Simulation summary

bare AlN(10-10), N atom (in C4H12NSi; bonded to 2 C and Si, and to Al of the surface) of reacted SiMe3(NMe2) (split into C4H12NSi (on Al and N) and CH3 (on Al)), coverage 1.08 per nm² by PBEsol ΔSCF on r2SCAN+rVV10 geometries (remark: its lab check passed, but had no case like this; other products may be lower) => N 1s core ionization energy (relative to the vacuum level of the surface with no adsorbate, calibrated using one experimental peak) 404.88 eV, N 1s binding energy shift relative to the substrate peak 3.53 eV
gaseous AlMe(NHtBu), name: (tert-butylamido)(methyl)aluminium by binary-encounter-Bethe (BEB) theory on Hartree-Fock orbitals with an ωB97M-V threshold (remark: not checked against measurements) => electron-impact ionization rate constant (Maxwellian EEDF, Te = 2 eV) 1e-15 m³/s, electron-impact ionization rate constant (Maxwellian EEDF, Te = 3 eV) 5.6e-15 m³/s, electron-impact ionization rate constant (Maxwellian EEDF, Te = 5 eV) 2.9e-14 m³/s, electron-impact ionization rate constant (Maxwellian EEDF, Te = 10 eV) 1.4e-13 m³/s
initially bare Ge(100), with buckled dimers (p(2×2)), after adsorbing 0.8 HBr per nm², 1.28 nm² cell by rev-vdW-DF2//r2SCAN+rVV10 (remark: r2SCAN+rVV10 missed its lab check on level shifts) => vacuum-level shift ΔE_vac from the unmodified surface, with the slab-interior potential as reference 0.26 eV
cubic Laves phase HfNi2, relaxed using the r2SCAN functional by PBEsol => ρ₀λ product (constant mean free path approximation) 14.6 ×10⁻¹⁶ Ω m²
Al(111) with 0.9 Cl per nm² on its terrace, etch step *AlCl + *Cl → AlCl2(g) (the Al is an adatom, and takes Cl from the terrace), 1.10 nm² cell by RPBE//r2SCAN+rVV10 (remark: not checked against measurements; the open-shell product is less sure; the saddle may be that of another motion) => overall barrier height with desorption, max(Ej − Ei) for state j after state i 1.59 eV
HfZrO4 (HZO) (Pc, #7), Ge substituting for Hf, polar orthorhombic phase, Hf and Zr in alternate (001) planes, charge +1, spin 1/2, about C1 symmetry, nucleus: Ge with 6 O at 1.89 to 1.98 Å, part of the defect, 1.89 Å from the atom with the most spin by HSE06 (remark: the isotropic part lacks core polarization) => ⁷³Ge principal hyperfine coupling constant of smallest magnitude 15.3 MHz, ⁷³Ge principal hyperfine coupling constant of intermediate magnitude 15.9 MHz, largest-magnitude principal value of the ⁷³Ge hyperfine tensor 16.9 MHz
Si2CN4 (silicon carbodiimide nitride) (Aea2, #41), Mg substituting for Si, Δμ_Mg = -3.01 eV, Δμ_Si = -2.98 eV, relative to the elemental phases by r2SCAN with HSE06 band edges (remark: the host itself is unstable; the chemical potentials are unsure; not converged with the cell's size; not checked against measurements) => defect formation energy of the -2 charge state for EF at the valence band edge 7.75 eV, midgap formation energy 1.98 eV
single gas-phase pair of neutral Ti and La atoms, lowest potential curve found, separated-atom asymptote set to zero by scalar-relativistic ωB97M-V (remark: not checked against measurements) => interatomic potential energy U(r) at r = 0.7 Å 621.6 eV, interatomic potential energy U(r) at r = 0.8 Å 389.8 eV, interatomic potential energy U(r) at r = 0.9 Å 252.5 eV, interatomic potential energy U(r) at r = 1 Å 161.1 eV, interatomic potential energy U(r) at r = 1.1 Å 103.3 eV, interatomic potential energy U(r) at r = 1.2 Å 67.85 eV
Cu⁻ production from gas-phase CuH by electron attachment with H atom loss by PBE0-D3(BJ)//ωB97X-D3(BJ) (remark: not checked against measurements) => 0 K thermochemical limit for the reaction 1.46 eV
the gas-phase ion-pair formation e⁻ + EtSH → CH2CH2SH⁺ (rearranged) + H⁻ + e⁻, parent molecule: ethanethiol by PBE0-D3(BJ)//ωB97X-D3(BJ) (remark: not checked against measurements) => 0 K thermochemical limit for the reaction 10.22 eV
YAlGe (Cmcm, #63), r2SCAN-relaxed structure, a < c < b by PBEsol + Boltzmann transport with a constant mean free path (remark: the same calculation in r2SCAN missed its lab check; so anisotropic that a polycrystal's value can lie far from the mean) => Hall carrier density at 295 K from the absolute value of the average Hall coefficient 1.59 ×10²² cm⁻³, Hall-effect mobility at 295 K per nm of carrier mean free path 1.89 cm²/Vs
Si(OSiH3)(OH)2–CH3 + HF2⁻(aq) (Si–C cleavage, low-k SiCOH cluster model), explicit solvation by 3 further H2O, 1 mol dm⁻³ etchant, by an associative mechanism by ωB97M-V/C-PCM//B3LYP-D4 (remark: this method missed its lab check) => ΔG of the reactant complex vs. separated reactants (25 °C) 16.5 kJ mol⁻¹, free energy of TS1 (Si–F formation with H transfer) relative to the isolated reactants at 25 °C 98.0 kJ mol⁻¹, ΔG(separated reactants → intermediate adduct) at 25 °C 51.4 kJ mol⁻¹, G_rel(TS2) at 25 °C (Si–C bond rupture and H transfer, separated reactants = 0) 163.2 kJ mol⁻¹, Gibbs free energy of the product complex relative to the separated reactants at 25 °C -88.6 kJ mol⁻¹
ferroelectric lithium niobate (R3c, #161), Mo substituting for Li by HSE06 (remark: less sure for a partly filled d or f shell; a charge may not be stable; the host's gap is unsure) => (4+/3+) CTL above the VBM 2.91 eV, (4+/3+) CTL below the CBM 2.32 eV
gaseous C5Me5H, name: pentamethylcyclopentadiene by ωB97X-D3(BJ) => zero-point vibrational energy (ZPVE) 6.367 eV
Si (silicon), substitutional Al dopant paired with a substitutional N dopant, minimum-energy configuration at every charge state by HSE06 => change in charged-state formation energy at EF = VBM, q = -1, hydrostatic ΔV/V = +1.5% 126 meV, change in defect formation energy at +2% biaxial strain in the (001) plane, most favorable orientation, charge state -1, Fermi level at the VBM -22 meV, formation energy at -1% strain under [110] uniaxial stress relative to the unstrained crystal, charge state -1, energetically most favourable orientation, Fermi level at the valence band maximum -192 meV, formation energy at +1% strain under [110] uniaxial stress relative to the unstrained crystal, charge state -1, energetically most favourable orientation, Fermi level at the valence band maximum -58 meV
gas-phase reaction Sn(acnac)2 → Sn(acnac) + acnac, acnac: 4-methylamino-3-penten-2-onato by ωB97M-V//PBE0-D3(BJ) (remark: not checked against measurements) => bond dissociation energy at 298 K (as an enthalpy) 327.2 kJ mol⁻¹, Gibbs energy change on reaction at 298 K and 1 bar 256 kJ mol⁻¹, Gibbs energy change on reaction at 500 K and 1 bar 208 kJ mol⁻¹, Gibbs energy change on reaction at 700 K and 1 bar 162 kJ mol⁻¹
gas-phase ion-pair formation e⁻ + MoCl5(SMe2) → MoCl5⁻ + Me2S⁺ + e⁻ by ωB97M-V//ωB97X-D3(BJ) (remark: not checked against measurements) => 0 K thermochemical limit for the reaction 5.00 eV
near-interfacial H_i defect in an a-HfO2/a-In2O3 stack, 5.4 Å from interface 2 in a-HfO2, bonded to 1 O for q = +1 and to 2 Hf for q = -1 by HISS (remark: one site in one model; shallow levels aren't counted) => stable charge state q for any EF in the a-In2O3 gap 1 e
Sr3Ti2O7 member of the Ruddlesden-Popper homologous series, (001) film at +3% biaxial strain, space group Cmc21, the ideal Ruddlesden-Popper cell's axes a ≤ b, single domain at 0 K and fixed strain by PBEsol (remark: the same calculation in r2SCAN+rVV10 missed its lab check; the cell is polar, so this may be a frozen ferroelectric's response) => orientationally averaged static dielectric constant 42.1, static dielectric constant perpendicular to the film 22.1, εa(0) 52.1, static dielectric constant along b 52.1, static permittivity parallel to the c axis 22.1
RhAl (rhodium aluminide) (Pm-3m, #221), free-standing 1.52 nm diameter [110] nanowire, 58 atoms per unit cell, composition Al29Rh29 by r2SCAN (remark: not checked against measurements; magnetic here, unlike the bulk, perhaps spuriously) => formation energy per atom relative to the parent bulk crystal at 0 K 0.545 eV per atom, (E − E_bulk)/A at 0 K (A the nominal surface area) 2.52 J/m^2
4-layer stack of H-MoTe2 in AbA CaC AcA CbC stacking, bottom-up stacking notation, uppercase anions by rev-vdW-DF2 with spin-orbit coupling (remark: not checked against measurements) => average electrostatic potential at the atoms of layer 2 relative to those of layer 1 (layers numbered from the bottom) 63.6 mV, average electrostatic potential at the atoms of layer 3 relative to those of layer 2 (layers numbered from the bottom) 0.0 mV, average electrostatic potential at the atoms of layer 4 relative to those of layer 3 (layers numbered from the bottom) -63.6 mV
t-ZrO2 (001) slab in vacuum (P42/nmc, 8 cation layers), indices for (a, b, c) = (3.6, 3.6, 5.2) Å, 2 H2O(ads) per 26 Å² on each side by LDA on r2SCAN+rVV10 geometries (remark: not checked against measurements; it may have no barrier to the lower form; sensitive to the arrangement of H; only metastable) => absolute value of the vacuum-level discontinuity across the film 0.01 eV
zircon-type hafnium silicate, interstitial H atom paired with an interstitial H atom, charge -1, spin 1/2, about C2 symmetry, nucleus: O with 1 Si at 1.70 Å and 2 Hf at 2.10 to 2.22 Å, 2.57 Å from the atom with the most spin, mean of 2 alike by DD-PBE0 on HSE06 geometries (remark: this charge is never the stable one) => Fermi contact hyperfine coupling a_iso of ¹⁷O -14.7 MHz, anisotropic part b of the ¹⁷O hyperfine interaction (A∥ = a_iso + 2b) -3.04 MHz, ¹⁷O CQ -3.09 MHz, integrated spin magnetization in the atom's Voronoi volume 0.020 electrons
one Pt atom adsorbed on 6% biaxially tensile-strained free-standing pristine monolayer h-BN, adsorption geometry, 72-atom sheet under periodic boundary conditions by HSE06+rVV10 on r2SCAN+rVV10 geometries => HOMO level, with the atom-side vacuum level as zero -6.09 eV, lowest unoccupied molecular orbital (LUMO) energy with respect to the vacuum on the atom's side of the sheet -2.99 eV
a-InZnO (In:Zn = 5:1), In atom (bonded to 5 O at 2.08 to 2.26 Å), no defects, quench #1 by HSE06 on r2SCAN geometries (remark: such values missed their lab check, which had only other elements; a learned potential made the glass) => C_Q (e²qQ/h) of ¹¹⁵In 316 MHz
aqueous cleavage of the Si-As bond of SiH2(OH)-AsH2 (a cluster model of arsenic-doped silicon) by HF2⁻, explicit solvation by 3 further H2O, 1 mol dm⁻³ etchant, by an associative mechanism by ωB97M-V/SMD//B3LYP-D4 (remark: this method missed its lab check) => ΔG‡(25 °C, largest rise from reactants or any earlier minimum) 43.8 kJ mol⁻¹, log10 of the pseudo-first-order Eyring rate constant per bond in s⁻¹ at 25 °C and 1 mol/L etchant 5.1, log k2 (Eyring, per bond, k2 in M⁻¹ s⁻¹, 25 °C, infinite dilution) 5.1
bare anatase TiO2(101), ordered monolayer of the thiol C18H38S (R-SH → RS* + H*, R = octadecyl, H* on a surface anion), 5.17 molecules per nm², 2 per cell by optB88-vdW on rev-vdW-DF2 geometries (remark: not checked against measurements; not every molecule is bonded to the surface; protons moved, so the layer isn't quite the equation's product) => grafting energy per molecule from the vapour onto the ungrafted surface (favourable when negative) -2.86 eV
one Ne atom on free-standing graphene with a six-atom hole (one ring), at the equilibrium physisorption geometry by r2SCAN+rVV10 => size of the largest atomic moment that opposes the main one (in its PAW sphere) 0.58 μB, size of the largest atomic moment (in its PAW sphere) 0.58 μB
regular Sn-Al bond with added H near the interface of amorphous Al2O3 on SnO(001), at a depth of 0.7 Å in the SnO from interface 1 by HSE06+D3(BJ) (remark: one site in one model; shallow levels aren't counted; the passivant doesn't stay bonded at the defect; the defect moves or rebonds away from this site) => stable charge state q for EF anywhere in the SnO band gap 1 e
loss of one H atom from adsorbed CH2C(CH2)NH2 to the surface, forming CH2C(CH2)NH* and H*, on Si-terminated CoSi2(111) by harmonic transition-state theory on optB88-vdW//rev-vdW-DF2 (remark: the same calculation in rev-vdW-DF2 missed its lab check on barriers) => log10(k1/s⁻¹), forward step, T = 200 °C 4.6, log10(k1/s⁻¹), forward step, T = 300 °C 6.0, log10(k1/s⁻¹), forward step, T = 400 °C 7.1, common logarithm of the rate constant of the back reaction in s⁻¹ per site, at 300 °C and unit coverages 4.0
adatom of oxygen on the (111)-oriented rhodium surface, least tightly bound of 3 adsorbed O per cell (5.3 per nm²), on its energetically most favorable site, with the others kept on the surface by rev-vdW-DF2 => maximum displacement of a substrate atom due to all O atoms in the supercell 0.05 angstrom, lattice distortion energy of the host per cell, induced by all O atoms together 0.14 eV
amorphous SiO2 with 4.1 OH/nm², HfCl4 adsorbed on a full inhibitor layer of butyltrihydroxysilane (bound by Si(nBu)(OH)3 + H* → SiC4H11O2* + H2O; 2.8 per nm²), at a gas pressure of 10 Pa, in a 1.45 nm² simulation cell by transition-state theory on HSE06-D3(BJ)//r2SCAN+rVV10 (remark: not checked against measurements; one patch of a glass that a learned potential made; the slab has a lower form; with estimated vibrations) => common logarithm of the fraction of sites occupied by the intact molecule at equilibrium at 250 °C, disregarding reactions 0.0